DFT results

## Ba₂MgH₂Se₂ (I4/mmm, tetragonal), K at the Ba position (K_Ba)
r2SCAN, against HSE06's band edges results
defect's donor level, below the conduction-band bottom: 1.64 eV
defect's acceptor level, above the valence-band top: 1.46 eV
defect's deepest level, from the nearer band edge: 1.46 eV